DFT results

According to PBEsol on HSE06 geometries, the Li–Ga complex (Li_Mg–Ga_Mg) in magnesium oxide MgO (charge +1, spin 1/2, about Cs symmetry, nucleus: Li with 6 O at 1.96 to 2.31 Å, part of the defect, 2.31 Å from the atom with the most spin) (remark: HSE06, which gave the structure, may spread the hole too far) has an isotropic hyperfine constant a(⁷Li) of -2.07 MHz, an anisotropic ⁷Li hyperfine constant b (A∥ = a + 2b) of 0.88 MHz, a ⁷Li quadrupole coupling constant (QCC) of -0.02 MHz and a Voronoi atomic spin population ρ of 0.001 electrons.